Computed values

TiTaWMo (space group #216), neutral antisite Mo on the W sublattice (MoW), 32-atom host supercell | DFT (r2SCAN) | mean outward shift of the defect site's first shell of neighbours -0.008 Å | largest shift of a host atom 0.013 Å
TiTa<sub>3</sub> (space group #123), neutral vacant Ta site (VTa) (next to 8 Ta), 32-atom host supercell | DFT (r2SCAN) | mean outward shift of the defect site's first shell of neighbours -0.201 Å | largest shift of a host atom 0.202 Å
Sn<sub>3</sub>Ge<sub>4</sub>SeTe<sub>6</sub> (space group #8), neutral antisite Se on the Te sublattice (SeTe) (site 6 of 6), 42-atom host supercell | DFT-PBEsol | mean outward shift of the defect site's first shell of neighbours -0.143 Å | largest shift of a host atom 0.145 Å
Cd<sub>3</sub>Hg<sub>3</sub>S<sub>2</sub>Te<sub>4</sub> (space group #6), neutral vacant Te site (VTe) (site 2 of 4), 24-atom host supercell | DFT (r2SCAN) | mean outward shift of the defect site's first shell of neighbours -0.127 Å | largest shift of a host atom 1.274 Å